DFT results

Q: What does PBEsol on r2SCAN geometries give for Sb on Ni's site in amorphous Ni55W45 (mean over sites) (remark: not checked against measurements; a learned potential made the glass; only 2 sites gave a value; sites were chosen for an easy hop of the host's atom)?
A: The binding energy of the solute–V_Ni pair at neighbouring sites (positive = bound) is 0.24 eV and the migration barrier into a neighboring Ni vacancy is 0.71 eV.

Task: estimate the PBEsol on r2SCAN geometries result for V on Ni's site in amorphous Ni55W45 (mean over sites) (remark: not checked against measurements; a learned potential made the glass; only 2 sites gave a value; sites were chosen for an easy hop of the host's atom).
Answer: binding energy of the solute–V_Ni pair at neighbouring sites (positive = bound) -0.11 eV

Q: What does DFT (r2SCAN) give for an In atom occupying an Ni site in amorphous Ni50Zr50 (unweighted average over sites) (remark: not checked against measurements; a learned potential made the glass; only 1 site gave a value; sites were chosen for an easy hop of the host's atom)?
A: The binding energy of the solute–V_Ni pair at neighbouring sites (positive = bound) is 0.22 eV and the migration barrier into a neighboring Ni vacancy is 0.33 eV.

Q: What does DFT (r2SCAN) give for an Bi atom occupying an Ni site in amorphous Ni55W45 (unweighted average over sites) (remark: not checked against measurements; a learned potential made the glass; only 1 site gave a value; sites were chosen for an easy hop of the host's atom)?
A: The binding energy of the solute–V_Ni pair at neighbouring sites (positive = bound) is -0.17 eV.